Simulation summary

According to r2SCAN+rVV10, Ni₂TaTe₃ (space group P2₁/m) has a density of 8.93 g/cm³, an energy above competing phases of 108 meV/atom, a cohesive energy of 4.55 eV/atom and a states at Fermi level of 0.55 per eV per atom.

According to r2SCAN+D4, hexagonal GST124 has a density of 6.29 g/cm³ and an energy above competing phases of 7 meV/atom. In experiments on it, the density is 6.467 g/cm³ (stable, layered, calculated from lattice parameters).

At the GGA-PBEsol level, Hg₃Sn (space group Pm3̄m) shows a density of 12.63 g/cm³ and a states at Fermi level of 0.48 per eV per atom.

According to r²SCAN, SrAgAl (space group P2₁3) has a density of 4.49 g/cm³, a cohesive energy of 3.00 eV/atom and a states at Fermi level of 0.33 per eV per atom.

According to r²SCAN, GeICl (space group P2₁/m) has a density of 3.51 g/cm³, an energy above competing phases of 25 meV/atom and a cohesive energy of 2.73 eV/atom.

According to r2SCAN+rVV10, Pb₃SnS₃I₂ (space group P3m1) has a density of 6.62 g/cm³, an energy above competing phases of 42 meV/atom and a cohesive energy of 3.39 eV/atom.

According to r²SCAN, KHgSb (space group P6₃/mmc) has a density of 5.78 g/cm³, a cohesive energy of 1.75 eV/atom and a states at Fermi level of 0.032 per eV per atom.

At the r²SCAN level, BiAuO₂ (space group P2₁/m) shows a density of 10.37 g/cm³ and a cohesive energy of 3.66 eV/atom.

At the r2SCAN+D4 level, Sb₂O₂(SO₄) (space group C2) shows a density of 4.43 g/cm³ and an energy above competing phases of 18 meV/atom. Measurements on Sb2O2(SO4) (phase not stated) find a density of 4.89 g/cm³ (298 K).

According to r²SCAN, NbO(PO4) (space group P4/n) has a density of 4.01 g/cm³, an energy above competing phases of -37 meV/atom and a cohesive energy of 6.12 eV/atom.

At the r²SCAN level, Li2O (space group Fm-3m) shows a density of 2.08 g/cm³, an energy above competing phases of -734 meV/atom and a cohesive energy of 3.98 eV/atom. In experiments on it, the density is 2.013 g/cm³ (given as specific gravity) and the cohesive energy is 279.5 kcal/mol (atomization energy per formula unit).

According to r²SCAN, Cs₂RbKBr₄ (space group R3̄m) has a density of 3.38 g/cm³, an energy above competing phases of 11 meV/atom and a cohesive energy of 3.03 eV/atom.